Computed values

* glassy InGaZnO₄, Zn atom (bonded to 4 O; to 5 O without the defect; 3.93 Å from the defect) at an O vacancy (charge +2; the missing O was bonded to 2 In and 1 Zn; nearest metals In at 2.0 Å, In at 2.1 Å, Zn at 2.8 Å, Zn at 3.5 Å and Ga at 3.6 Å): HSE06 on r2SCAN geometries (remark: such values missed their lab check; a learned potential made the glass; includes a lasting rearrangement of the glass) zinc-67 quadrupolar coupling C_Q -35.2 MHz